{"compound": "splitting of chemisorbed AlH2Cl into adsorbed AlH2 and a chlorine adatom on Al-terminated θ-CuAl2(001)", "method": "rev-vdW-DF2", "stretched Al-Cl bond length in the TS geometry (bond breaking) [Å]": 3.02, "ν‡ (magnitude of the imaginary frequency, fixed slab) [cm⁻¹]": 14, "net Bader charge on the adsorbate in the activated complex [e]": -1.08, "ZPE correction to the forward barrier [eV]": -0.04}
{"compound": "Cu at the Σ7 (321)[-111] symmetric tilt grain boundary in bcc Mo", "system": "substituting for Mo 0.8 Å from the boundary plane, one solute atom per 0.93 nm²", "method": "DFT-r2SCAN", "remark": "this method missed its lab check", "impurity segregation energy with respect to the substitutional position in bulk Mo (negative = attractive) [eV]": -0.42}
{"compound": "cleavage of fluorine from surface-bound WOF4, with WOF3 and F both staying adsorbed, on tetragonal WSi2(112) terminated by silicon", "method": "r2SCAN+rVV10//rev-vdW-DF2", "remark": "the same calculation in rev-vdW-DF2 missed its lab check; the saddle is mainly another motion than the bond's breaking; the top lies below the separated reactants or products", "Ea from the adsorbed reactant [eV]": -0.23, "transition-state level on the energy profile, with the gas-phase reactant as zero [eV]": -0.85}
{"compound": "gaseous CuCp(N2)", "system": "name: (cyclopentadienyl)(dinitrogen)copper", "method": "B2GP-PLYP-D3(BJ)//ωB97X-D3(BJ)", "remark": "not checked against measurements; a structure keeps a stray imaginary mode", "first adiabatic ionization energy [eV]": 7.72}